Computed values

| Crystal | System | Theory | Remark | Result |
|---|---|---|---|---|
| Sr+Nb co-substituted ZrO$_2$ with the tetragonal P42/nmc structure (cation-site fractions: 6.25% Sr, 12.5% Nb) | fully relaxed, single Zr$_{26}$Nb$_4$Sr$_2$O$_{64}$ SQS | r2SCAN+rVV10 | the tetragonal cell is distorted, and is tetragonal only on average | effective coordination number of O 3.0; average bond length l$_{av}$ of O 2.113 Å |
| reaction ZrCp2Cl2* + SiCl3* → ZrCp2Cl* + SiCl4* on Si-terminated ZrSi2(021) (axes c < a < b) | - | harmonic transition-state theory on optB88-vdW//rev-vdW-DF2 | the same calculation in rev-vdW-DF2 missed its lab check on barriers; a lower minimum than the products' lies just after the saddle | log10(k$_{rev}$/s⁻¹) at 300 °C, per site at unit coverages 12.7 |
| O interstitial in amorphous In-Ga-O (In:Ga = 1:1) | at a site where it rests at charge 0 as a peroxide ion, with O bonded to Ga at 1.89 Å, In at 2.21 Å, and O bonded to In at 2.15 Å, Ga at 2.27 Å, In at 2.37 Å | HSE06 (relaxed in HSE06) | a learned potential made the glass; not checked against measurements, and a related check on crystals missed; the RPA puts such levels lower in energy; one site in one model | charge-state transition level (2-/0) under the CBM 1.25 eV |
| O interstitial near the amorphous Hf$_{0.5}$Zr$_{0.5}$O$_2$/amorphous SiO$_2$ interface | depth of 1.2 Å in amorphous Hf$_{0.5}$Zr$_{0.5}$O$_2$ from interface 1, 3 Zr neighbor(s) in charge state +1, 3 Zr neighbor(s) in charge state -2 | HISS | one site in one model; includes a wider rearrangement of the stack; the defect moves or rebonds away from this site; not converged with the cell's size; the same calculation in HSE06 missed its lab check | E$_t$ − E$_v$ (0/-2), a-Hf$_{0.5}$Zr$_{0.5}$O$_2$ 2.04 eV |